Computed values

Ti4VIr5 (Pmmm) by r²SCAN => μ_V 0.71 μ_B
TiCrP (P-62m) by r²SCAN => μ_Ti -0.17 μ_B, μ_Cr 0.46 μ_B
CrUS4 (P2/m) by r²SCAN+rVV10 => μ_Cr 2.71 μ_B, μ_U 1.31 μ_B
LaScMg4 (Cm) by r²SCAN => μ_La 0.03 μ_B, μ_Sc 0.13 μ_B
Rb2PuBr6 (P4/mnc) by r²SCAN+rVV10 => μ_Pu 4.00 μ_B
Zr2CoNi6 (C2/m) by r²SCAN => μ_Zr -0.10 μ_B, μ_Co 1.48 μ_B
FePd2Ag (P4/mmm) by r²SCAN => μ_Fe 3.43 μ_B, μ_Pd 0.28 μ_B
FeNi5Pd6 (P2/m) by r²SCAN => μ_Fe 3.44 μ_B
RbCdRuBr6 (C2) by r²SCAN+rVV10 => μ_Ru 0.77 μ_B
NaNpTiO5 (C2/c) by r²SCAN => μ_Np 1.79 μ_B
NiGa2CrO6 (C2/c) by r²SCAN+U => μ_Ni 1.65 μ_B, μ_Cr 1.86 μ_B
Zr2TiPd9 (P4/mmm) by r²SCAN => μ_Ti 0.36 μ_B
LiEu2H4 (I4/mmm) by r²SCAN => μ_Eu 6.72 μ_B
FeNi14Al (Amm2) by r²SCAN => μ_Fe 2.97 μ_B, μ_Al -0.06 μ_B
Li6FeV3(PO4)6 (P1) by r²SCAN+U => μ_Fe -4.04 μ_B
Sc3Pd (Cmcm) by r²SCAN => μ_Pd 0.06 μ_B
Sc4V2Sn3C3 (C2/c) by r²SCAN => μ_V 0.45 μ_B
CaNi7O12 (Im-3) by r²SCAN+U => μ_O -0.13 μ_B
Rb2AgPdF6 (Fm-3m) by r²SCAN => μ_Ag -0.13 μ_B, μ_Pd 0.84 μ_B
Ba2AcUO6 (P2_1/c) by r²SCAN+U => μ_U 0.91 μ_B
Y2CoNi3As4 (P-4m2) by r²SCAN => μ_Co 1.39 μ_B
Mn4CoIrSi2 (P-4m2) by r²SCAN => μ_Co 1.39 μ_B, μ_Ir 0.03 μ_B
Fe7Co (I4/mmm) by r²SCAN => μ_Co 1.93 μ_B
ScTi2Ta (P4/mmm) by r²SCAN => μ_Sc 0.32 μ_B, μ_Ta -0.12 μ_B
C8H9CuN5O3S (P-1) by r²SCAN+rVV10 => μ_Cu 0.57 μ_B, μ_S 0.06 μ_B
RaCe2MnS5 (I4/mcm) by r²SCAN => μ_Ce 0.99 μ_B
6H-Ba3LuIr2O9 by r²SCAN => μ_Ir 0.18 μ_B
KNpO3 (Pnma) by r²SCAN+U => μ_Np 1.75 μ_B
Cs2CmBr6 (P-3m1) by r²SCAN+rVV10 => Cm magnetic moment 6.54 μ_B, μ_Br -0.11 μ_B
Cs3NpF6 (C2/m) by r²SCAN+U => μ_Np 3.44 μ_B
Sr12MgAg5 (Immm) by r²SCAN => μ_Mg 0.19 μ_B
KNa2UF6 (R3) by r²SCAN+U => μ_U 2.46 μ_B